Computed values

Crystal  Space group  Theory  K$_0$ [GPa]
MgZn$_2$Te$_3$  No. 9  r²SCAN+rVV10  47
Ir$_3$Zn  No. 166  PBEsol  301
PbV4O9  P4/n  r²SCAN+U  50
Co$_7$O$_2$(AsO$_6$)(AsO$_4$)  No. 74  r²SCAN+U  163
Mn2Co  I4/mmm  r2SCAN  122
MgHgZn$_2$S$_4$  No. 121  r²SCAN+rVV10  70
Sr$_2$Cu$_2$HfS$_5$  No. 12  r2SCAN  63
CaZrN$_2$  No. 166  r2SCAN  175
Sr$_2$Pt$_4$SiAs$_2$  No. 119  r2SCAN  111
BaBi3Fe3TiO12  P1  r2SCAN  79
Ti3Al7  C2/m  r2SCAN  117
Sc4Pt3Cu  Pm  r2SCAN  119
Hf$_2$Al$_3$  No. 43  r²SCAN+rVV10  124
Li2WO4-IV  C2/c  r2SCAN  79
ZnZrNb2O8  P2  r2SCAN  166
Nb$_2$H  No. 21  r²SCAN+rVV10  187
InHf4N3  P63/mmc  r2SCAN  198
TiMo$_3$  No. 71  r2SCAN  226
Zr$_3$AsTe$_3$  No. 8  r²SCAN+rVV10  71
SbSe  No. 64  r²SCAN+D4  28
PdSnS  No. 198  r2SCAN  104
Ni$_5$S$_8$  No. 216  PBEsol  86
La$_4$Au  No. 87  PBEsol  31
Tl2Au2P2Se6  C2/m  r2SCAN  23